Calculated properties

trigonal RhAl6Ge2 (P31m) by optB88-vdW → density of states within about 0.4 eV of the Fermi level 0.237 states/eV per atom
orthorhombic Au6Cu5 (Immm), Cd-for-Au substitution (next to 5 Au and 6 Cu), site fraction 1/18 by DFT-r2SCAN → density of states within about 0.4 eV of the Fermi level 0.284 states/eV per atom
cubic IrPtSi (F-43m), neutral Pt vacancy defect, 48-atom supercell by DFT-r2SCAN → density of states within about 0.4 eV of the Fermi level 0.341 states/eV per atom
Ba3Co4Ge4 (I-43m) by DFT-HSE06 (remark: doubtful: a missing or small moment may come from starting with too little spin, or none) → density of states within about 0.4 eV of the Fermi level 0.580 states/eV per atom
trigonal Nb3V2C2N3 (P3m1) by DFT-PBEsol → density of states within about 0.4 eV of the Fermi level 0.517 states/eV per atom
monoclinic V3Mo8 (C2/m) by DFT-PBEsol → density of states within about 0.4 eV of the Fermi level 0.574 states/eV per atom
A15 Ti3Au, Nb-for-Au substitution, site fraction 1/8 by DFT-PBEsol → density of states within about 0.4 eV of the Fermi level 1.204 states/eV per atom
hexagonal Zr4AlN3 (P6_3/mmc) by r2SCAN+SOC → density of states within about 0.4 eV of the Fermi level 0.260 states/eV per atom